Computed values

1. orthorhombic lithium manganese(III) oxide (LiMnO2) [#70]: r2SCAN meta-GGA magnetic moment per atom 0.00 μB per atom